Computed values

With PET-OMat-S (machine-learned potential), we obtain for AlGaZr₆ (space group P6̄m2, #187) a lowest optical phonon at the zone centre (negative if imaginary) of 97.18 cm⁻¹.

With r2SCAN, we obtain for Pb₃Si₅ (space group R3m, #160) a lowest optical phonon at the zone centre (negative if imaginary) of 34.00 cm⁻¹.